{"compound": "HfMoNbN3", "space_group": "Imm2", "method": "PBE", "remark": "doubtful: it includes the strain energy of another functional's geometry", "ΔE_f [eV per atom]": -1.0}
{"compound": "In2AlSb3", "space_group": "Imm2, no. 44", "method": "PET-OMat-S (machine-learned potential)", "ΔE_f [eV per atom]": -0.1}
{"compound": "Ir2Au2Ga3Si3", "space_group": "Pm, no. 6", "method": "revPBE", "remark": "doubtful: it includes the strain energy of another functional's geometry", "ΔE_f [eV per atom]": -0.2}
{"compound": "ordered Ta0.5Nb0.5C", "space_group": "P3m1, no. 156", "method": "PBE", "ΔE_f [eV per atom]": -0.6}